P_Si substitutional impurity at the NiSi(010)∥Si(001) interface, sheet concentration of 1.69×10¹⁴ atoms/cm² by HSE06 (remark: an idealized interface; the same calculation in r2SCAN failed its lab check) → electron injection barrier at the contact 0.61 eV, p-type Schottky barrier height 0.54 eV
P63/mmc Cr2AlC(0001) contact on F-43m ZnTe(110) by r2SCAN+rVV10 with HSE06 band edges (remark: this method failed a lab check: a barrier's change between two metals on one substrate) → n-SBH 0.84 eV, p-SBH 1.19 eV
Cmcm V2B3(010) contact on 4H SiC(10-10) by r2SCAN+rVV10 with HSE06 band edges (remark: this method failed a lab check: a barrier's change between two metals on one substrate) → n-SBH 1.43 eV, p-SBH 1.71 eV
P42/mnm MoO2(100) contact on Pnma InSbS3(001) by r2SCAN+rVV10 with HSE06 band edges (remark: this method failed a lab check: a barrier's change between two metals on one substrate) → n-SBH 1.38 eV, p-SBH 0.77 eV
PdH on ZnO(000-1) by r2SCAN with HSE06 band edges (remark: this method failed its lab check) → n-SBH 0.31 eV, p-SBH 2.19 eV
ZrRh3/β-Ga2O3(100) metal-semiconductor junction by r2SCAN with HSE06 band edges (remark: this method failed its lab check) → n-SBH 0.24 eV, p-SBH 3.94 eV
Pnma Ni2Si(100) contact on Pna21 LiB3O5(100) by r2SCAN+rVV10 with HSE06 band edges (remark: this method failed a lab check: a barrier's change between two metals on one substrate) → n-SBH 3.97 eV, p-SBH 4.45 eV
Pm-3m LaCd(110) contact on P-4m2 InGaSb2(100) [zincblende (110)] by r2SCAN+rVV10 with HSE06 band edges (remark: this method failed a lab check: a barrier's change between two metals on one substrate) → n-SBH -0.18 eV, p-SBH 0.30 eV
Ta5Si3/3C-SiC(001) metal-semiconductor junction by r2SCAN with HSE06 band edges (remark: this method failed its lab check) → n-SBH 0.36 eV, p-SBH 1.87 eV
TaV2/3C-SiC(001) metal-semiconductor junction by r2SCAN with HSE06 band edges (remark: this method failed its lab check) → n-SBH 0.27 eV, p-SBH 1.95 eV
R-3m PdCoO2(01-15) contact on Fm-3m CaTe(100) by r2SCAN+rVV10 with HSE06 band edges (remark: this method failed a lab check: a barrier's change between two metals on one substrate) → n-SBH 1.61 eV, p-SBH 0.41 eV
P63/mmc Cd(0001) contact on F-43m YPtSb(110) by r2SCAN+rVV10 with HSE06 band edges (remark: this method failed a lab check: a barrier's change between two metals on one substrate) → n-SBH 0.72 eV, p-SBH -0.07 eV
Pm-3m LaMg(100) contact on P63mc BeO(10-10) by r2SCAN+rVV10 with HSE06 band edges (remark: this method failed a lab check: a barrier's change between two metals on one substrate) → n-SBH 3.77 eV, p-SBH 5.83 eV
Cmcm YGe(010) contact on P63/m Si3N4(10-10) by r2SCAN+rVV10 with HSE06 band edges (remark: this method failed a lab check: a barrier's change between two metals on one substrate) → n-SBH 3.39 eV, p-SBH 2.40 eV
Ti2Ga/SiGe(001) metal-semiconductor junction by r2SCAN with HSE06 band edges (remark: this method failed its lab check) → n-SBH 0.42 eV, p-SBH 0.61 eV
Ta2Ni/4H-SiC(0001) metal-semiconductor junction by r2SCAN with HSE06 band edges (remark: this method failed its lab check) → n-SBH 0.92 eV, p-SBH 2.21 eV